Simulation summary

monoclinic Ti2Si2O7 (#12) by DFT-HSE06 => atomic volume 11 A^3/atom